{"compound": "BiGaGe10O24", "space_group": "Cmm2", "method": "an estimate of the branch point (r2SCAN)", "height of the branch point above the valence-band top [eV]": 2.42}
{"compound": "Hg4Al6Te13", "space_group": "I-43m", "method": "an estimate of the branch point (r2SCAN+rVV10)", "height of the branch point above the valence-band top [eV]": 0.74}